DFT results

## Ag₃Pd₂Mg₄ (#164), (101̄0) face, thickness t = 11.7 Å
HSE results
work function: 3.87 eV

## GaZn₂La₃ (#65), (100) face, thickness t = 7.8 Å
HSE results
work function: 3.10 eV

## Ag₄CaP₂ (#136), (001) face, thickness t = 6.1 Å
optB88-vdW results
remark: doubtful
work function: 4.46 eV

## NiScC₂ (#129), (100) face, thickness t = 5.0 Å
r2SCAN+rVV10 results
work function: 3.85 eV

## CuAg₇ (#123), (110) face, thickness t = 10.1 Å
r²SCAN results
work function: 4.18 eV

## Ni₄Co₂Zr, thin film exposing the (101) face, ca. 11 Å thick, in the ordered crystal's own setting, outermost Ni sites occupied by Au
HSE results
remark: doubtful
work function: 4.76 eV

## ZnCoRhMn (#216), (110) face, thickness t = 6.1 Å
HSE results
remark: doubtful
work function: 4.45 eV

## W₂GeSi₃ (#71), (010) face, thickness t = 4.0 Å
r²SCAN results
work function: 4.56 eV

## Al₇Ta₆, thin film exposing the (101̄1) face, approximately 13 Å thick, with Si on the outermost Al sites
HSE results
work function: 3.92 eV

## Sn₂Ni (#62), (010) face, thickness t = 4.0 Å
HSE results
work function: 4.58 eV

## MnPdLaGe₂ (#119), (100) face, thickness t = 6.4 Å
HSE results
work function: 3.75 eV

## AlTiLaGe₂ (#119), (100) face, thickness t = 10.2 Å
HSE results
remark: doubtful: this k-mesh is coarse for a metal
work function: 4.06 eV

## Au2Ag3Zn6, (001) film, about 10 Å thick (on the ordered crystal's own axes), with Hg for the outermost Au
HSE results
work function: 4.41 eV

## InAg₄ (#166), (0001) face, thickness t = 11.7 Å
DFT-LDA results
work function: 4.90 eV

## Al₃RhMg₂ (#194), (101̄0) face, thickness t = 13.6 Å
r2SCAN+SOC results
work function: 3.83 eV

## InScO (#166), (101̄1) face, thickness t = 8.9 Å
HSE results
remark: doubtful
work function: 3.61 eV

## Ag₂Pt (#164), (101̄1) face, thickness t = 9.2 Å
HSE results
work function: 4.55 eV

## Pd₃ScCa₂ (#123), (110) face, thickness t = 9.5 Å
BEEF-vdW results
work function: 3.28 eV

## GaRh₂La₂ (#64), (110) face, thickness t = 10.1 Å
vdW-DF2 results
work function: 2.72 eV

## NiCo₂W, thin film exposing the (100) face, ~9 Å slab cut parallel to {110} of the tetragonal parent structure, with Pt occupying the outermost Co sites
r²SCAN results
work function: 5.35 eV

## FeRuP₄ (#10), (110) face, thickness t = 12.2 Å
GGA-PBEsol results
work function: 4.99 eV

## YPdBC (P4/nmm), (100) surface, 7.4 Å film
BEEF-vdW results
work function: 3.70 eV

## NiW₂B₂ (#71), (010) face, thickness t = 6.8 Å
r²SCAN results
work function: 5.08 eV

## Al₂Cu₄Sr₃ (#12), (110) face, thickness t = 12.0 Å
GGA-PBEsol results
work function: 2.87 eV

## Hf3ZrSeTe7, Ta substituting for Hf (site 1 of 3) in a sheet, 1 in 12
r²SCAN results
work function: 4.88 eV

## AlRh₄ (#87), (110) face, thickness t = 4.2 Å
GGA-PBEsol results
work function: 4.67 eV

## In₂La₆Sb, thin film exposing the (101̄0) face, ca. 8 Å thick, in the ordered crystal's own setting, outermost In sites occupied by Ga
r²SCAN results
work function: 2.87 eV

## Ga₂PdRu (#225), (110) face, thickness t = 8.5 Å
HSE results
work function: 4.78 eV

## Y4N3 (R-3m), (11-20) surface, 8.6 Å film
HSE results
work function: 2.86 eV

## CuRu, thin film exposing the (112̄0) face, approximately 8 Å thick, with Mn on the outermost Ru sites
GGA-PBEsol results
work function: 4.21 eV

## Pb₂Lu (#139), (101) face, thickness t = 14.5 Å
r²SCAN results
work function: 3.91 eV

## Fe4Ni, (10-11) film, about 8 Å thick ({733} on the underlying cubic axes), with Ru for the outermost Fe
GAM results
work function: 4.32 eV